Simulation summary

PtZrLi [Cmcm, no. 63] was studied in r2SCAN, where its (ρλ)_max (worst transport axis) equals 23.7 ×10⁻¹⁶ Ω m². HoCo2B2 [I4/mmm] was studied in r2SCAN, where its (ρλ)_max (worst transport axis) equals 18.1 ×10⁻¹⁶ Ω m². Mn2Rh3Si [Cmmm] was studied in r2SCAN, where its (ρλ)_max (worst transport axis) equals 30.5 ×10⁻¹⁶ Ω m² and its current spin polarization equals 23 %. La2Ag3In [Fmmm] was studied in r2SCAN, where its (ρλ)_max (worst transport axis) equals 18.7 ×10⁻¹⁶ Ω m². Within r2SCAN, Ga2AuNi2 [P4/mbm, no. 127] is found to have a (ρλ)_max (worst transport axis) of 17.1 ×10⁻¹⁶ Ω m². Within r2SCAN, Fe3Cr2Ge2 [R3m, no. 160] is found to have a (ρλ)_max (worst transport axis) of 62.8 ×10⁻¹⁶ Ω m² and a current spin polarization of 81 %. BeIr5Mg2B2 [P4/mbm, no. 127] was studied in r2SCAN, where its (ρλ)_max (worst transport axis) equals 25.6 ×10⁻¹⁶ Ω m². BaIrPd2Ga4 [R-3m] was studied in r2SCAN, where its (ρλ)_max (worst transport axis) equals 35.5 ×10⁻¹⁶ Ω m². Within r2SCAN+rVV10, NpMnTl2Te4 [P2/m, no. 10] is found to have a (ρλ)_max (worst transport axis) of 344 ×10⁻¹⁶ Ω m² and a current spin polarization of 60 %. Within r2SCAN, NiCeP [P63/mmc, no. 194] is found to have a (ρλ)_max (worst transport axis) of 98.2 ×10⁻¹⁶ Ω m² and a current spin polarization of -40 %. Within r2SCAN+U, CuAgNa2Cl5 [Cmc21, no. 36] is found to have a (ρλ)_max (worst transport axis) of 320 ×10⁻¹⁶ Ω m² and a current spin polarization of -100 %. AlInPd2Ni2Hf2 [P-4m2, no. 115] was studied in r2SCAN, where its (ρλ)_max (worst transport axis) equals 12.9 ×10⁻¹⁶ Ω m². Mo2O3F [Cmcm, no. 63] was studied in r2SCAN+U, where its (ρλ)_max (worst transport axis) equals 260 ×10⁻¹⁶ Ω m² and its current spin polarization equals 100 %. Within r2SCAN, Bi2IrSc6 [P-62m, no. 189] is found to have a (ρλ)_max (worst transport axis) of 77.6 ×10⁻¹⁶ Ω m² and a current spin polarization of 72 %. Within r2SCAN, Sc4V2In3N3 [C2/c] is found to have a (ρλ)_max (worst transport axis) of 877 ×10⁻¹⁶ Ω m². YPt2GaGe [P4/nmm] was studied in r2SCAN, where its (ρλ)_max (worst transport axis) equals 86.6 ×10⁻¹⁶ Ω m².